First-principles data

formula, symmetry, case, lab value, method, result
MgO2Sr, "R-3m, #166", -, -, DFT-LDA, crystal density 4.766 g cm⁻³; mean distance to the closest neighbouring atom 2.269 Å; a-axis length 3.273 Å; unit cell dimension c 16.21 Å; mean Mg-site bond distance (CN = 6) 2.208 Å
Mo2ReS8Ta, "Imm2, #44", -, -, PBE+D3(BJ), crystal density 6.454 g cm⁻³; mean distance to the closest neighbouring atom 2.400 Å; a-axis length 3.164 Å; unit cell dimension b 24.21 Å; unit cell dimension c 5.479 Å; mean Ta-site bond distance (CN = 6) 2.440 Å
cubic lead hafnate, "Pm-3m, #221", -, -, r2SCAN meta-GGA, crystal density 10.21 g cm⁻³; mean distance to the closest neighbouring atom 2.237 Å; a-axis length 4.132 Å; mean Hf-site bond distance (CN = 6) 2.066 Å
MgGeSe2, P3m1, -, -, DFT (PBE), crystal density 3.963 g cm⁻³; mean distance to the closest neighbouring atom 2.679 Å; a-axis length 4.669 Å; unit cell dimension c 5.656 Å; mean Ge-site bond distance (CN = 4) 2.688 Å
Re3V3Pt2, P-6m2, -, -, DFT (PBEsol), crystal density 16.23 g cm⁻³; mean distance to the closest neighbouring atom 2.637 Å; a-axis length 5.502 Å; unit cell dimension c 4.300 Å; mean V-site bond distance (CN = 12) 2.703 Å
bcc iron, -, uniaxial strain ε = +2.4% along [001], "unstrained Fe (α bcc, Im-3m): density = 7.9 g/cm³", DFT (PBEsol), crystal density 8.516 g cm⁻³; mean distance to the closest neighbouring atom 2.419 Å; shortest Fe–neighbor distance in the first coordination shell 2.419 Å; maximum first-shell Fe–neighbour separation r_max 2.419 Å; avg. transverse strain ε_T -0.806 %
Au2MgSe4Sn, "C2/m, #12", -, -, DFT (PBE), "crystal density 7.279 g cm⁻³; mean distance to the closest neighbouring atom 2.676 Å; a-axis length 13.41 Å; unit cell dimension b 3.896 Å; unit cell dimension c 7.481 Å; ∠(a, c) of the conventional cell 95.58 deg"
Hg6S5Se, "P3m1, #156", -, -, DFT (PBE), crystal density 7.211 g cm⁻³; mean distance to the closest neighbouring atom 2.608 Å; a-axis length 4.276 Å; unit cell dimension c 20.98 Å; mean Hg-site bond distance (CN = 4) 2.621 Å
ordered In0.5Ga0.5P, "P3m1, #156", -, -, DFT (PBEsol), crystal density 4.510 g cm⁻³; mean distance to the closest neighbouring atom 2.406 Å; a-axis length 3.986 Å; unit cell dimension c 6.595 Å; mean P-site bond distance (CN = 4) 2.454 Å
InAl2AsP2, Cm, -, -, DFT (PBEsol), "crystal density 3.721 g cm⁻³; mean distance to the closest neighbouring atom 2.406 Å; a-axis length 13.26 Å; unit cell dimension b 4.011 Å; unit cell dimension c 5.668 Å; ∠(a, c) of the conventional cell 115.1 deg"
ordered Ta0.5Nb0.5, "P4/nmm, #129", -, -, r2SCAN meta-GGA, crystal density 12.60 g cm⁻³; mean distance to the closest neighbouring atom 2.859 Å; a-axis length 3.302 Å; unit cell dimension c 13.24 Å; mean distance between the Ta site and its first-shell neighbors 2.985 Å
BiCuF4, "Cmmm, #65", -, -, DFT (PBEsol), crystal density 6.338 g cm⁻³; mean distance to the closest neighbouring atom 2.096 Å; a-axis length 6.664 Å; unit cell dimension b 7.149 Å; unit cell dimension c 3.833 Å; mean Cu-site bond distance (CN = 6) 2.220 Å